First-principles data

As2SSb2SeTe4 [#10] | HSE06+D3(BJ) | isotropic shear modulus μ (Hill approximation) 31.01 GPa | Hill-averaged Young's modulus 75.81 GPa | polycrystalline Poisson's ratio ν (Hill average) 0.222
AgSc2Si2 [#127] | PET-OMAD-S (machine-learned potential) | isotropic shear modulus μ (Hill approximation) 69.58 GPa | Hill-averaged Young's modulus 168.3 GPa | elastic stiffness coefficient c11 167.8 GPa | elastic stiffness coefficient c12 39.12 GPa | elastic stiffness coefficient c13 71.16 GPa | elastic stiffness coefficient c33 176.5 GPa
CoP2RuZr [#119] | PET-OMat-S (machine-learned potential) | isotropic shear modulus μ (Hill approximation) 70.21 GPa | Hill-averaged Young's modulus 188.0 GPa | elastic stiffness coefficient c11 289.6 GPa | elastic stiffness coefficient c12 143.4 GPa | elastic stiffness coefficient c13 139.4 GPa | elastic stiffness coefficient c33 327.6 GPa
Sr2Ge (distrontium germanide) [#225] | PET-OMAD-S (machine-learned potential) | isotropic shear modulus μ (Hill approximation) 12.26 GPa | Hill-averaged Young's modulus 31.41 GPa | elastic stiffness coefficient c11 53.62 GPa | elastic stiffness coefficient c12 9.07 GPa | elastic stiffness coefficient c44 8.03 GPa | polycrystalline Poisson's ratio ν (Hill average) 0.281
CsRb2KH4 [Cmmm] | PET-OMat-S (machine-learned potential) | isotropic shear modulus μ (Hill approximation) 8.20 GPa | Hill-averaged Young's modulus 19.83 GPa | highest Gamma-point phonon wavenumber of the calculated cell 700.2 cm^-1 | mixing energy relative to Rb3KH4 and Cs3KH4 in the Cmmm structure 0.599 meV/atom | polycrystalline Poisson's ratio ν (Hill average) 0.208 | longitudinal sound velocity vl (polycrystalline) 2.931 km s⁻¹
AsBa2Cs2Sb [#99] | PET-OMAD-S (machine-learned potential) | isotropic shear modulus μ (Hill approximation) 3.71 GPa | Hill-averaged Young's modulus 10.20 GPa | elastic stiffness coefficient c11 23.83 GPa | elastic stiffness coefficient c12 3.43 GPa | elastic stiffness coefficient c13 10.90 GPa | elastic stiffness coefficient c33 23.92 GPa
Ag3CaGa2 [#191] | PET-OMat-S (machine-learned potential) | isotropic shear modulus μ (Hill approximation) 26.71 GPa | Hill-averaged Young's modulus 70.69 GPa | elastic stiffness coefficient c11 102.2 GPa | elastic stiffness coefficient c12 54.07 GPa | elastic stiffness coefficient c13 40.82 GPa | elastic stiffness coefficient c33 125.2 GPa
CaGeAs2O8 [C2/m] | PBEsol | isotropic shear modulus μ (Hill approximation) 49.34 GPa | Hill-averaged Young's modulus 120.2 GPa | polycrystalline Poisson's ratio ν (Hill average) 0.218 | longitudinal sound velocity vl (polycrystalline) 5.616 km s⁻¹ | shear sound speed (polycrystalline) 3.371 km s⁻¹